Calculated properties

compound, symmetry, system, lab value, theory, remark, result
chalcopyrite CuAlS2, -, temperature: 300, -, HSE06, -, "phonon thermal conductivity in the direction of highest conductivity at room temperature from HSE06 Boltzmann transport calculations 6.00 W/mK; Tr(κL)/3 of the isotope-pure crystal at room temperature from the phonon Boltzmann equation with HSE06 5.99 W/mK; 4ph share of the total scattering rate of heat-carrying phonons at room temperature (HSE06 phonon BTE) 16.0 %; phonon mean free path at 50% cumulative lattice thermal conductivity at room temperature (BTE, HSE06) 197.4 nm; lattice contribution to the a-axis thermal conductivity at room temperature (HSE06 + BTE) 5.95 W/mK; lattice thermal conductivity along the b axis at room temperature from the Boltzmann transport equation with HSE06 5.95 W/mK"
Mo3N2, #166, -, -, r2SCAN, -, V/N 11.2 Å^3/atom
Cd2Sn2Bi3P, #5, -, -, r2SCAN+rVV10, "without scattering by electrons; metallic, and in good metals electrons carry most of the heat; the lattice part leaves out scattering by electrons, so may be too high", "κph,a (300 K, r2SCAN BTE) 0.89 W/mK; b-axis κl at room temperature obtained by solving the BTE with the r²SCAN functional 1.00 W/mK; κL,c(300 K) from DFT (r2SCAN) + phonon BTE 0.99 W/mK; r2SCAN-BTE orientationally averaged lattice thermal conductivity at room temperature in the isotopically pure limit 0.95 W/mK; maximum directional lattice thermal conductivity at room temperature from the Boltzmann transport equation with r2SCAN 1.00 W/mK"
CaCdF4, P4/mmm, -, -, HSE06, -, computed band gap Eg 6.44 eV
ordered Mg0.5Hg0.25Cd0.25Se, #121, -, -, r2SCAN+rVV10 with independent particles and HSE06's gap, -, spread of the absorption onset energy E_onset between polarisations 0.15 eV; independent-particle electronic dielectric constant 5.73; theoretical maximum solar cell efficiency for a film 500 nm thick 21.6 %; linear absorption coefficient at a wavelength of 589 nm 2.01 per μm
Mg3Ga, #221, -, -, "r2SCAN, harmonic", -, "frequency of the lowest-lying optic mode at the Brillouin-zone centre (r²SCAN, imaginary taken as negative) 138 cm-1; highest Γ-point phonon frequency without LO-TO splitting (r2SCAN) 285 cm-1; lowest cell-doubling phonon frequency (r2SCAN, negative if imaginary) 40 cm-1; phonon ω_min (r2SCAN, negative if imaginary, else 0) 0 cm-1; r²SCAN maximum phonon frequency ω_max 324 cm-1; average phonon frequency (r2SCAN) 168 cm-1"
(012) HfNb2Mo surface, #71, -, -, r2SCAN, -, specific surface energy 2.49 J m⁻²
monoclinic V6C5, #12, -, -, r2SCAN, -, density 5.70 g/cm^3; E_hull (compound itself excluded from the hull) -22 meV per atom; cohesive energy Ec 6.67 eV atom⁻¹; total density of states (TDOS) at EF 0.56 per eV per atom
L21 ScPd2In, -, -, -, r2SCAN, -, density 8.84 g/cm^3; E_hull (compound itself excluded from the hull) -50 meV per atom; total density of states (TDOS) at EF 0.48 per eV per atom
PbSbO2Cl, Cmcm, -, -, r2SCAN+rVV10, -, ΔEf -1.51 eV atom⁻¹
AgCd2GaS4, #121, -, "AgCd2GaS4 (orthorhombic, Pmn21): optical gap 2.15 eV (300 K)", HSE06, -, computed band gap Eg 2.09 eV
LiPd3In4, #166, -, -, r2SCAN, -, computed band gap Eg 0.00 eV
Cu5Au4Al, P-1, (10-1) surface, -, r2SCAN, -, work function Φ 4.76 eV
Zn3Sb2, C2/m, -, "Zn3Sb2 (phase not stated): formation enthalpy -30.5 kJ/mol, or -0.0632 eV/atom (298 K)", r2SCAN, -, ΔEf -0.06 eV atom⁻¹
Ge3SiTe4, R3m, -, -, Boltzmann equation in r2SCAN+rVV10, -, "proportion of κL due to wave-like phonon tunnelling at room temperature (Boltzmann equation, r2SCAN) 5.17 %; lattice thermal conductivity anisotropy κ_max/κ_min at room temperature (dispersion-corrected r2SCAN) 1.45; smallest principal value of the lattice thermal conductivity tensor at room temperature from r²SCAN with van der Waals interactions 2.76 W/mK; average frequency-normalised phonon broadening at room temperature from r2SCAN including dispersion interactions 1.6 %; mean κ_lat at room temperature obtained by solving the phonon Boltzmann equation with r2SCAN force constants 3.58 W/mK"
CdSiP2, #122, -, -, an optimally tuned hybrid (PBE-based), -, tuned amount of Fock exchange in the short range 22.7 %; quadratic spread of the Wannier function used to tune the functional 3.12 Å²